Computed values

tetragonal Na2GeN2 [I4/mmm]; DFT (r2SCAN) (remark: doubtful); hole effective mass (harmonic mean over directions) 1.813 m0
tetragonal Zn2AsBr [I-42d]; vdW-DF-C09; hole effective mass (harmonic mean over directions) 0.719 m0
MgZn2SSe2 [Immm]; DFT (r2SCAN); hole effective mass (harmonic mean over directions) 0.460 m0
monoclinic In3Tl2Cl2Br3 [Cm]; optB88-vdW (remark: doubtful); hole effective mass (harmonic mean over directions) 0.385 m0
triclinic InScNa2I4Br2 [P-1]; r2SCAN-L; hole effective mass (harmonic mean over directions) 1.501 m0
rhombohedral SbAlSe3 [R3m]; r2SCAN+D3(BJ); hole effective mass (harmonic mean over directions) 0.452 m0
monoclinic SnPbMg2Te4 [P2/m]; TASK; hole effective mass (harmonic mean over directions) 0.267 m0
Pb2AlNbO6 [I4/m]; optPBE-vdW (remark: doubtful); hole effective mass (harmonic mean over directions) 0.470 m0
half-Heusler PtHfGe; TASK; hole effective mass (harmonic mean over directions) 0.283 m0
monoclinic PtSnHfSe6 [Cm]; DFT (r2SCAN); hole effective mass (harmonic mean over directions) 0.536 m0
SrNb2O6 [C2/m]; MGGAC (remark: doubtful); hole effective mass (harmonic mean over directions) 1.418 m0
Ge2Sn4Se5Te [P3m1]; AK13; hole effective mass (harmonic mean over directions) 1.533 m0
orthorhombic PbAuCsTe2 [Cmme]; DFT (PBEsol) (remark: doubtful: the gap is so narrow that the bands may be inverted); hole effective mass (harmonic mean over directions) 0.528 m0
trigonal ZrLiNaF6 [P312]; DFT (r2SCAN) (remark: doubtful); hole effective mass (harmonic mean over directions) 6.992 m0
monoclinic HfTl2Cl2Br4 [C2/m]; MVS; hole effective mass (harmonic mean over directions) 0.845 m0
LiAgTa2O6 [R3]; hybrid DFT (HSE06) (remark: doubtful); hole effective mass (harmonic mean over directions) 1.685 m0
hexagonal AlKSi [P63/mmc]; DFT (r2SCAN); hole effective mass (harmonic mean over directions) 0.257 m0
rhombohedral B7P3As2Sb2 [R3m]; AK13; hole effective mass (harmonic mean over directions) 0.370 m0
ZnIn2Se4 [P-42m]; DFT (LDA); hole effective mass (harmonic mean over directions) 0.235 m0
tetragonal NbAlCa2O6 [I4/m]; optPBE-vdW (remark: doubtful); hole effective mass (harmonic mean over directions) 1.893 m0
monoclinic AlGa4P2Sb3 [Cm]; DFT (PBEsol); hole effective mass (harmonic mean over directions) 0.106 m0
triclinic TiSnSiGeO7 [P1]; r2SCAN+rVV10; hole effective mass (harmonic mean over directions) 1.641 m0
cubic CaSrCs2Br6 [Fm-3m]; r2SCAN+rVV10 (remark: doubtful); hole effective mass (harmonic mean over directions) 1.469 m0
monoclinic HgNa2Br3Cl [Cm]; DFT (LDA) (remark: doubtful); hole effective mass (harmonic mean over directions) 0.973 m0